Computed values

Formula & Symmetry & System & Method & DOS within ~0.4 eV of E$_F$ [states/eV per atom] \\
\hline
ordered NbAs$_{0.375}$P$_{0.625}$ & Pmm2, orthorhombic & Ta on the Nb site (Ta$_\text{Nb}$) (site 8 of 8), Ta doping level: 12.5% & r²SCAN & 0.238 \\
Ge$_3$Sc$_5$ & Fmmm, orthorhombic & neutral Ge vacancy (V$_\text{Ge}$) (9-fold site), 32-atom supercell & r²SCAN & 1.000 \\